{"formula": "bare monoclinic HfO2(-111)", "case": "F atom (in F4W; bonded to W, and to Hf of the surface; F-W 2.02 Å, F-surface Hf 2.17 Å) of the adsorbed product of the step WF5* → WF4* + F* (earlier: WF6 dissociates at its bond to F), coverage 0.76 per nm²", "xc": "r2SCAN ΔSCF on r2SCAN+rVV10 geometries", "remark": "not checked against measurements; the product may have lower forms", "ΔBE(F 1s) vs. F bonded to W in WF6(g) [eV]": -2.51, "F 1s binding-energy shift excluding final-state relaxation, relative to F bound to W in gaseous WF6 [eV]": -1.37, "F 1s core-level shift minus its initial-state part, relative to F bonded to W in gas-phase WF6 [eV]": -1.14}
{"formula": "bare monoclinic ZrO2(-111)", "case": "F atom (bonded to W; F-W 1.83 Å; one of 2 alike) of intact adsorbed WF6, coverage 0.75 per nm²", "xc": "r2SCAN ΔSCF on r2SCAN+rVV10 geometries", "remark": "not checked against measurements; at best metastable, as a reacted form is lower; less sure, as electrons probably drifted into a level that the hole pulls down", "ΔBE(F 1s) vs. F bonded to W in WF6(g) [eV]": -2.30, "F 1s core-level shift minus its initial-state part, relative to F bonded to W in gas-phase WF6 [eV]": -1.56}
{"formula": "bixbyite scandium sesquioxide", "case": "substitutional Zr on the Sc site next to substitutional F on the O site, charge -2, on the Sc site with 6 O at 2.08 to 2.16 Å, atom: F with 3 Sc at 2.15 to 2.28 Å, 1 Zr at 2.62 Å and 4 O at 2.68 to 2.77 Å, part of the defect", "xc": "PBEsol ΔSCF on r2SCAN geometries", "remark": "such values missed their lab check, which had only other elements", "F 1s core-level binding energy shift relative to substitutional F on the O site in charge state +1 [eV]": -1.28}
{"formula": "fluorinated hexagonal (wurtzite) ZnO(10-10) with a surface F density of 11.9 nm⁻²", "case": "F atom (in C5HF6O2; bonded to C; one of 6 alike) of reacted hexafluoroacetylacetone (enol) (split into C5HF6O2 (on Zn) and H (on O)), surface coverage 0.75 nm⁻²", "xc": "HSE06 ΔSCF on r2SCAN+rVV10 geometries", "remark": "not checked against measurements; the surface is metastable, as it has a lower form; other products may be lower", "core-level F 1s binding-energy shift relative to F bonded to C in gaseous Hhfac, a mean over 6 such atoms [eV]": -0.40}
{"formula": "p(2×2) asymmetric-dimer phase of clean Si0.5Ge0.5(100)", "case": "F atom (bonded to Si of the surface; F-surface Si 1.61 Å) of reacted XeF2 (split into Xe (with no bond to the surface) and 2 × F (on Si)), surface coverage 0.82 nm⁻²", "xc": "HSE06 ΔSCF on r2SCAN+rVV10 geometries", "remark": "not checked against measurements; one random arrangement of the alloy; other products may be lower", "ΔBE(F 1s) vs. F bonded to Xe in XeF2(g) [eV]": -0.94}
{"formula": "bare β-Si3N4 (0001) surface", "case": "F atom (bonded to Si of the surface; one of 2 alike) of reacted CHF3 (split into CHF (on N) and 2 × F (on Si)), surface coverage 0.67 nm⁻²", "xc": "r2SCAN ΔSCF on r2SCAN+rVV10 geometries", "remark": "not checked against measurements; the surface is metastable, as it has a lower form; other products may be lower", "ΔBE(F 1s) vs. F bonded to C in CHF3(g) [eV]": -3.19, "F 1s binding-energy shift excluding final-state relaxation, relative to F bound to C in gaseous CHF3 [eV]": -1.18, "F 1s core-level shift minus its initial-state part, relative to F bonded to C in gas-phase CHF3 [eV]": -2.01}
{"formula": "pristine p(2×2)-reconstructed Si(100) with buckled dimers", "case": "F atom (in FS; bonded to S) of reacted SF4 (split into FS (on Si) and 3 × F (on Si)), surface coverage 0.85 nm⁻²", "xc": "r2SCAN ΔSCF on r2SCAN+rVV10 geometries", "remark": "not checked against measurements; other products may be lower; less sure, as electrons probably drifted into a level that the hole pulls down", "F 1s chemical shift referenced to gas-phase SF4, mean of 4 F bonded to S [eV]": -3.98, "final-state relaxation contribution to the F 1s core-level binding-energy shift vs. gaseous SF4 (F bonded to S, mean over 4 such atoms) [eV]": -2.83}
{"formula": "clean Pd(111)", "case": "F atom (bonded to 3 Pd of the surface; one of 2 alike) of reacted F2 (split into 2 × F (on Pd)), surface coverage 0.95 nm⁻²", "xc": "r2SCAN ΔSCF on r2SCAN+rVV10 geometries", "remark": "not checked against measurements; other products may be lower", "F 1s XPS BE shift (ref. F bonded to F in F2 gas, adsorbate-free surface WF added) [eV]": -9.48, "initial-state contribution to the F 1s core-level shift relative to F bonded to F in gas-phase F2 (work function of the adsorbate-free surface added) [eV]": -3.91, "screening contribution to the F 1s binding energy shift vs. F bonded to F in gaseous F2 (adsorbate-free surface work function added) [eV]": -5.57}